Computed values

intergranular diffusion of manganese along the Σ3(111)[1-10] symmetrical tilt boundary of bcc molybdenum by DFT (PBEsol) (remark: the same calculation in r2SCAN missed its lab check) -> substitutional Mn energy relative to the most stable Mn site there 0.00 eV, ΔE(Mn_Mo–V_Mo) vs. the lowest-energy Mn configuration there 0.87 eV, relative energy of the Mn interstitial or interstitialcy, referenced to the most stable Mn state there 0.08 eV
Mn diffusion along the symmetric tilt grain boundary of hcp Ru with boundary plane (10-11) and tilt axis [1-210] by DFT (r2SCAN) (remark: this method missed its lab check) -> substitutional Mn energy relative to the most stable Mn site there 0.00 eV, ΔE(Mn_Ru–V_Ru) vs. the lowest-energy Mn configuration there 1.98 eV, relative energy of the Mn interstitial or interstitialcy, referenced to the most stable Mn state there 4.15 eV